C24H18Cl4Mn2N12 (P-1)
functional: r²SCAN+rVV10
elastic constant (C44): 7.2 GPa
elastic constant (C55): 7.0 GPa
elastic constant (C66): 2.4 GPa
elastic constant (C14): 2.5 GPa
elastic constant (C15): 1.1 GPa
elastic constant (C16): -0.5 GPa

TlCu3Se2 (C2/m)
functional: r2SCAN
elastic constant (C44): 12.1 GPa
elastic constant (C55): 16.8 GPa
elastic constant (C66): 14.6 GPa
elastic constant (C15): -5.4 GPa
elastic constant (C25): 2.8 GPa
elastic constant (C35): 0.7 GPa

C9H13N4NdO9 (P-1)
functional: r²SCAN+rVV10
elastic constant (C24): -8.6 GPa
elastic constant (C25): 1.3 GPa
elastic constant (C26): 16.5 GPa
elastic constant (C34): -15.9 GPa
elastic constant (C35): 13.5 GPa
elastic constant (C36): -1.9 GPa

Rh6CuGa5 (Cmmm)
functional: r2SCAN
elastic constant (C44): 99.4 GPa
elastic constant (C55): 102 GPa
elastic constant (C66): 71.6 GPa

Ti2Fe12P7 (P-6)
functional: r2SCAN
elastic constant (C11): 337 GPa
elastic constant (C12): 111 GPa
elastic constant (C13): 110 GPa
elastic constant (C33): 287 GPa
elastic constant (C44): 123 GPa

Y4SiPS2 (P2/m)
functional: r2SCAN
elastic constant (C11): 154 GPa
elastic constant (C12): 42.4 GPa
elastic constant (C13): 52.3 GPa
elastic constant (C22): 157 GPa
elastic constant (C23): 54.9 GPa
elastic constant (C33): 147 GPa

Ba3Sr2CaTe6 (C2/m)
functional: r²SCAN+rVV10
elastic constant (C44): 35.3 GPa
elastic constant (C55): 17.6 GPa
elastic constant (C66): 15.3 GPa
elastic constant (C15): 8.9 GPa
elastic constant (C25): -5.0 GPa
elastic constant (C35): -4.6 GPa

Sr5CaSe6 (C2/m)
functional: r²SCAN+rVV10
elastic constant (C46): 11.5 GPa

TiPdCuIn (F-43m)
functional: r2SCAN
elastic constant (C11): 161 GPa
elastic constant (C12): 140 GPa
elastic constant (C44): 79.1 GPa

Ta4Nb4Pd (I4/mmm)
functional: r2SCAN
elastic constant (C11): 282 GPa
elastic constant (C12): 165 GPa
elastic constant (C13): 151 GPa
elastic constant (C33): 267 GPa
elastic constant (C44): 65.5 GPa
elastic constant (C66): 71.6 GPa

C5H9NS2 (P-1)
functional: r²SCAN+rVV10
elastic constant (C44): 5.0 GPa
elastic constant (C55): 8.0 GPa
elastic constant (C66): 6.1 GPa
elastic constant (C14): 0.0 GPa
elastic constant (C15): -3.9 GPa
elastic constant (C16): 1.5 GPa

SrNi4Zn8 (I4/mmm)
functional: r2SCAN
elastic constant (C11): 202 GPa
elastic constant (C12): 50.0 GPa
elastic constant (C13): 64.5 GPa
elastic constant (C33): 207 GPa
elastic constant (C44): 25.5 GPa
elastic constant (C66): 19.7 GPa

C15H8ClNO2 (P-1)
functional: r²SCAN+rVV10
elastic constant (C44): 9.7 GPa
elastic constant (C55): 12.8 GPa
elastic constant (C66): 7.0 GPa
elastic constant (C14): -3.0 GPa
elastic constant (C15): 1.1 GPa
elastic constant (C16): -3.3 GPa

C6H6Cl2FeN2S2 (C2/c)
functional: r²SCAN+rVV10
elastic constant (C46): -1.4 GPa

Sc3NiGa2Al3 (P-62m)
functional: r2SCAN
elastic constant (C11): 200 GPa
elastic constant (C12): 48.9 GPa
elastic constant (C13): 64.1 GPa
elastic constant (C33): 187 GPa
elastic constant (C44): 104 GPa

C10H11ClO2 (P-1)
functional: r²SCAN+rVV10
elastic constant (C45): 0.9 GPa
elastic constant (C46): -1.2 GPa
elastic constant (C56): 0.1 GPa

BiIn2GaS6 (P21/m)
functional: r²SCAN+rVV10
elastic constant (C46): -1.5 GPa

C5H6LiN3O3 (P21/c)
functional: r²SCAN+rVV10
elastic constant (C46): -0.4 GPa

BaRhZnGa (R3m)
functional: r2SCAN
elastic constant (C11): 125 GPa
elastic constant (C12): 66.9 GPa
elastic constant (C13): 27.6 GPa
elastic constant (C33): 86.7 GPa
elastic constant (C44): 9.6 GPa
elastic constant (C14): -1.4 GPa

BaFeN2 (C2/c)
functional: r2SCAN
elastic constant (C46): 3.4 GPa

Ti2Fe2Co2GaAl (P-4m2)
functional: r2SCAN
elastic constant (C11): 404 GPa
elastic constant (C12): 106 GPa
elastic constant (C13): 119 GPa
elastic constant (C33): 391 GPa
elastic constant (C44): 149 GPa
elastic constant (C66): 136 GPa

Sc2NiSn6 (Cmmm)
functional: r2SCAN
elastic constant (C11): 144 GPa
elastic constant (C12): 39.1 GPa
elastic constant (C13): 61.0 GPa
elastic constant (C22): 120 GPa
elastic constant (C23): 38.6 GPa
elastic constant (C33): 128 GPa

Na2NpHfN4 (P2/m)
functional: r2SCAN
elastic constant (C11): 339 GPa
elastic constant (C12): 109 GPa
elastic constant (C13): 29.2 GPa
elastic constant (C22): 320 GPa
elastic constant (C23): 29.3 GPa
elastic constant (C33): 145 GPa

YAuOTe (Cmme)
functional: r2SCAN
elastic constant (C11): 157 GPa
elastic constant (C12): 47.1 GPa
elastic constant (C13): 58.3 GPa
elastic constant (C22): 163 GPa
elastic constant (C23): 44.2 GPa
elastic constant (C33): 129 GPa

Mg6PtSn2 (Immm)
functional: r2SCAN
elastic constant (C44): 14.7 GPa
elastic constant (C55): 17.7 GPa
elastic constant (C66): 21.2 GPa

Ce2IrIn8 (P4/mmm)
functional: r2SCAN
elastic constant (C11): 132 GPa
elastic constant (C12): 33.8 GPa
elastic constant (C13): 42.4 GPa
elastic constant (C33): 118 GPa
elastic constant (C44): 44.1 GPa
elastic constant (C66): 38.4 GPa

Ca2AgZn (Amm2)
functional: r2SCAN
elastic constant (C11): 60.4 GPa
elastic constant (C12): 31.5 GPa
elastic constant (C13): 28.9 GPa
elastic constant (C22): 42.8 GPa
elastic constant (C23): 27.3 GPa
elastic constant (C33): 54.5 GPa

La6AsS5 (C2/m)
functional: r²SCAN+rVV10
elastic constant (C44): 68.5 GPa
elastic constant (C55): 68.2 GPa
elastic constant (C66): 47.2 GPa
elastic constant (C15): -29.4 GPa
elastic constant (C25): 29.4 GPa
elastic constant (C35): 0.2 GPa

Sc5Zr3 (Pmn21)
functional: r2SCAN
elastic constant (C44): 36.1 GPa
elastic constant (C55): 34.3 GPa
elastic constant (C66): 36.0 GPa

AgNi(SO4)2 (P-1)
functional: r²SCAN+U
elastic constant (C45): 4.2 GPa
elastic constant (C46): 11.1 GPa
elastic constant (C56): 16.6 GPa

Sn4AsTeSe2 (P2/m)
functional: r²SCAN+rVV10
elastic constant (C11): 90.0 GPa
elastic constant (C12): 34.5 GPa
elastic constant (C13): 44.6 GPa
elastic constant (C22): 93.1 GPa
elastic constant (C23): 47.0 GPa
elastic constant (C33): 81.2 GPa

SrCr3Ti4O12 (Im-3)
functional: r²SCAN+U
elastic constant (C11): 391 GPa
elastic constant (C12): 132 GPa
elastic constant (C44): 113 GPa